Computed values

Crystal  Symmetry  System  Method  Remark  Result
In-Ga-Zn oxide (amorphous, 10:1:1 metal atomic ratio)  -  O atom (neighbours Zn at 1.96 Å (which has 5 O), In at 2.11 Å (6 O), In at 2.13 Å (3 O); 3.06 Å from the defect) at an O vacancy with one H 3.6 Å away (charge -1; as H on metal; the missing O was bonded to 3 In and 1 Zn; the metals nearest to the vacant site are In at 1.7 Å, In at 2.0 Å, In at 2.3 Å, In at 3.5 Å and In at 3.9 Å)  LAK on r2SCAN geometries  such values missed their lab check; a learned potential made the glass; it may ionize in a larger cell; metals trap two of the electrons, and in HSE06 such forms are almost never as stable as charge +1  C_Q (e²qQ/h) of ¹⁷O 4.25 MHz; asymmetry parameter of the nuclear quadrupole interaction 0.86
free-standing wurtzite (P6_3mc) ZnO(0001) slab with 7 cation layers  -  2×2 slab, 2 OH⁻ on the positive face and 2 H⁺ on the negative face, 1 Ca on the Zn sublattice per 36 Å² cell, in the outermost cation layer next to the H⁺-covered face  PBEsol on r2SCAN+rVV10 geometries  not checked against measurements; sensitive to the arrangement of H  change in vacuum-level discontinuity on dopant incorporation (surface with positive polarization charge minus surface with negative polarization charge) 0.04 eV
γ-InSe (R3m) with Cl on 2% of the Se sites (3.4×10²⁰ cm⁻³)  -  bulk layered crystal, periodic array of neutral dopants, site beside 3 In (in its layer's upper half, along z), at the undoped r2SCAN+rVV10 lattice, no spin-orbit coupling  r2SCAN on r2SCAN+rVV10 geometries  not checked against measurements  electron–dopant scattering potential (rms matrix element × cell volume) for states 0.76 Å⁻¹ apart and 0.73 eV from the band edge 100 eV Å³
ZrO2 in the antipolar Pbca structure, dual-substituted on the cation sublattice with 6.25% Y and 3.12% Mo  -  σ = 0, single SQS configuration, Zr29Y2MoO64  HSE06 on r2SCAN+rVV10 geometries  not checked against measurements  HOMO offset relative to the polar orthorhombic Pca2_1 phase, with levels aligned at the anions -0.13 eV; conduction band edge relative to that of the polar Pca21 phase, with levels aligned at the anions -0.06 eV
beta-Ga2O3  C2/m  F on O's site next to a vacancy of Ga, on the Ga site with 4 O neighbours at a mean 1.84 Å and the O site with 3 Ga neighbours at a mean 1.91 Å, net spin 1 μB at charge -1 and 0 μB at charge -2, in a metastable form at charge -1  r2SCAN + one-dimensional multiphonon theory with HSE06 coupling  such values missed their lab check badly, and real capture can be far faster  electron capture cross-section σ_n at 300 K via direct multiphonon emission, defect charge q = -1 before capture 4.5e-20 cm²
N on C's site near the interface of nitrided SiO2 on the polar faces of 4H-SiC  -  nitrided SiO2/4H-SiC interface 1 (Si face, (0001)), 3.8 Å into the 4H-SiC  TASK  one site in one model; the same calculation in HSE06 missed its lab check  position of the +1/-1 charge transition level relative to the valence-band maximum of 4H-SiC 2.93 eV
amorphous In-Zn oxide (In:Zn = 2:1)  -  O atom (bonded to 3 In and 1 Zn; 3.14 Å from the defect) at interstitial H (charge -1; as H on metal; nearest metals In at 1.8 Å, In at 1.8 Å, In at 3.2 Å, In at 3.5 Å and In at 3.6 Å)  LAK on r2SCAN geometries  such values missed their lab check; a learned potential made the glass; usually not the lowest form at this charge; includes a lasting rearrangement of the glass; the sign means little, as η is near 1  C_Q (e²qQ/h) of ¹⁷O -1.62 MHz
orthorhombic Si2N2O  Cmc21  C-P pair (C_{N}–P_{Si}), charge +1, C1 symmetry, atom: the defect's C, with 1 P and 2 Si as neighbours  HSE06 at r2SCAN's lattice  -  Einstein frequency along the stiffest axis (all other atoms fixed) 955 cm-1
GaN  P63mc  ordered alloy formed by replacing 1 out of every 4 Ga atoms with Sc, wurtzite phase, neutral P3m1 Ga3ScN4 cell with complete (0001) layers of Sc, sheared on the (10-10) plane in the [-12-10] direction, remaining stresses relaxed to zero  r²SCAN  a metastable form, as the cell has a lower one with no load  bond distance r_Ga–N (bond with the largest elongation, shear strain 0%) 1.982 Å; bond distance r_Ga–N (bond with the largest elongation, shear strain 1.4%) 1.986 Å; bond distance r_Ga–N (bond with the largest elongation, shear strain 3.5%) 1.992 Å; bond distance r_Ga–N (bond with the largest elongation, shear strain 7%) 2.003 Å; bond distance r_Ga–N (bond with the largest elongation, shear strain 10.5%) 2.015 Å; bond distance r_Ga–N (bond with the largest elongation, shear strain 14%) 2.026 Å
product complex of the gas-phase ligand exchange Ta((CH3)3CN)(N(CH3)2)3 + Al(CH3)2Cl → Ta((CH3)3CN)(N(CH3)2)2Cl + Al(N(CH3)2)(CH3)2  -  total electron spin 0  PBE0-D3(BJ)//ωB97X-D3(BJ)  not checked against measurements  enthalpy relative to the separated reactants at 298 K -192.2 kJ mol⁻¹
amorphous SiO2 with 4.1 OH per nm²  -  band of the Si-O stretch of O bonded to Mo and Si (the lower in wavenumber of 2 such; one mode per cell) at the reacting site before the step O-H* + (O)2MoCl3* → (O)3MoCl2* + HCl (earlier: MoCl5 binds at O-H and loses Cl as HCl, then the grafted group loses Cl as HCl to another O-H), 1.5 nm² cell  r2SCAN+rVV10  one small patch, and a learned potential made the glass; noisy force constants; less sure, as it couples to atoms that were held  relative contribution of the named vibration to the band 75 %
bare ZrN(100) surface  -  ordered monolayer of the carboxylic acid C9H18O2 (R-COOH → RCOO* + ½ H2, R = octyl)  optB88-vdW on rev-vdW-DF2 geometries  this kind of calculation missed its lab check  most stable coverage by energy per molecule (among 3.18, 3.82 and 4.77) 4.77 molecules/nm²
3C-SiC  -  Mn on the Si site (Mn_{Si}), 3C polytype, charge 0, spin 3/2, about Cs symmetry, nucleus: Si with 4 C at 1.87 to 1.89 Å, 3.12 Å from the atom with the most spin, mean of 2 alike  PBEsol on HSE06 geometries  -  Voronoi atomic spin population ρ 0.024 electrons
Re on Ni's site in amorphous Ni55W45  -  mean over sites  PBEsol on r2SCAN geometries  not checked against measurements; a learned potential made the glass; only 2 sites gave a value; sites were chosen for an easy hop of the host's atom  E_bind to an adjacent Ni vacancy (> 0 for attraction) -0.03 eV
rutile-phase GeO2 (space group P42/mnm) with 1.04% of the O atoms replaced by H (7.5×10²⁰ cm⁻³)  -  non-SOC calculation, ordered array of neutral impurities, host at its undoped r2SCAN lattice constants  TASK on r2SCAN geometries  not checked against measurements  height of the Fermi level above the conduction band bottom for rigid-band doping of the pure crystal to the same free-electron density 0.834 eV; N(E_F) of the undoped host with rigid bands filled to the same electron concentration 1.6e+21 per eV per cm³
a shorted capacitor of tetragonal (P4mm) BaTiO3 (001) between VN(001) electrodes  -  16 cation planes thick, ending in TiO2 below and BaO above, rock-salt VN strained to fit the film, abrupt single-domain model, polarized away from the top interface  PBEsol on r2SCAN+rVV10 geometries  not checked against measurements; carriers spilled into the film in r2SCAN+rVV10, so barriers and fields reflect a pinned band edge, not the interface  E_z in the film (+z along the out-of-plane polarization) 1.1 MV/cm
clean silicon (111) surface with its 2×2 adatom–rest-atom reconstruction  -  surface Si atom (bonded to 2 Si, and to In of the adsorbate; 0.8 Å above the adsorbate-free surface's top heavy atom) beside reacted InMe3 (split into CH3In (on Si) and 2 × CH3 (on Si)), surface coverage 0.65 nm⁻²  PBEsol ΔSCF on r2SCAN+rVV10 geometries  its lab check passed, but had no case like this; the real surface's full reconstruction is left out; other products may be lower  binding energy E_b of the silicon 2p3/2 level with respect to the vacuum level of the surface without adsorbates (calibrated to one measured line) 103.71 eV; E_B(Si 2p3/2) − E_B(substrate Si 2p3/2) -0.51 eV
interstitial H near the interface of SiO2 on Ge(001)  -  0.4 Å into the amorphous SiO2 from interface 2, bonded to 1 O at charge +1, bonded to 1 O at charge -1  HISS  one site in one model; shallow levels aren't counted; includes a wider rearrangement of the stack; its rebonding leaves an atom further out short of a bond; the H stays a proton, with its electrons on the stack's own atoms; its depth differs with its charge  energetically favored charge state with E_F at the VBM of germanium 1 e; q(E_F = E_C), Ge -1 e
ordered inverse spinel Zn2SnO4  P4122  interstitial Ag (Ag_{i})  DD-RSH-CAM  the guest may have taken a host atom's site  nearest-neighbor Ag-O distance (charge state +4) 1.95 Å; nearest-neighbor Ag-O distance (charge state +3) 2.11 Å
zincblende GaP  -  interstitial H (H_{i}), spin-polarized, total moment 1 μB at charge state 0 and 0 μB at charge state -1, not the lowest-energy structure but a metastable one at charge state -1  HSE06 + one-dimensional multiphonon theory  one charge is never the lowest (negative U); from an extrapolated curve; such values missed their lab check badly, and real capture can be far faster  electron capture cross-section σ_n at 300 K via direct multiphonon emission, defect charge q = 0 before capture 1.1e-16 cm²; electron capture cross-section σ_n at 150 K via direct multiphonon emission, defect charge q = 0 before capture 1.4e-17 cm²; electron capture cross-section σ_n at 450 K via direct multiphonon emission, defect charge q = 0 before capture 3.5e-16 cm²; C_n (300 K, direct multiphonon capture, defect charge q = 0 before capture) 2.1e-09 cm³/s; activation energy of the electron capture cross-section near 300 K, charge state 0 0.08 eV
C2H6 adsorbed on the (010) surface of ScSi with mixed Sc/Si termination (lattice parameters c < a < b)  -  -  rev-vdW-DF2  this method missed its lab check  chemisorption or physisorption energy (negative if bound) -0.36 eV; reaction energy of formation from gaseous CH4 and gaseous H2 0.35 eV
In-Ga-Zn oxide (amorphous, 5:1:6 metal atomic ratio)  -  In atom (bonded to 6 O; 3.92 Å from the defect) at an O vacancy holding two H (charge 0; as two H on metals; the missing O was bonded to 4 Zn; nearest metals Zn at 1.9 Å, Zn at 1.9 Å, Zn at 1.9 Å, Zn at 2.2 Å and Ga at 3.5 Å)  LAK on r2SCAN geometries  such values missed their lab check, which had only other elements; a learned potential made the glass; the sign means little, as η is near 1  C_Q(¹¹⁵In) 145 MHz
α-Al2O3  R-3c  Ga on Al's site next to a vacancy of O, in its lowest form at each charge  DD-r2SCAN  not checked against measurements  Ω_rel for q = -1 with E_F at the valence-band maximum 5.8 Å^3; ΔV_rel (q = -1, E_F = E_C) -2.2 Å^3
trigonal Ni2Al3  P-3m1  Ru diffusing by the vacancy mechanism, on the Al sublattice, in a pair with one Al vacancy  PBEsol on r2SCAN geometries  not checked against measurements; the host rearranges differently round the pair and the lone vacancy; in the lowest pair an atom of Ni has filled the Al vacancy and left its own site empty  binding energy of the solute–vacancy pair (positive values mean binding) 0.45 eV